DFT results

Cs4Au6S5 (space group P31m), at 1 gigapascals / r²SCAN / average electron effective mass: 0.67 mₑ
ScInO3 (space group R3c), with the lattice vectors of InGaO3 / GGA-PBEsol / calculated lowest direct band-gap energy E_dir: 3.341 eV